DFT results

α-cristobalite SiO2(101) with 4.9 single silanols per nm², band of the Hf-O stretch of OH bonded to Hf (mixed with the bend of OH bonded to Hf; the 2nd highest in wavenumber of 3 such; one mode per cell) at the reacting site before the step Hf-O-H* + SiCl4 → Hf-O-SiCl3* + HCl (earlier: HfCl4 binds at O-H and loses Cl as HCl, then H2O replaces the grafted group's Cl with OH, releasing HCl (three times)), 1.6 nm² cell
functional: r²SCAN+rVV10
remark: less sure, as it couples to atoms that were held
band composition (share of the assigned motion): 42 %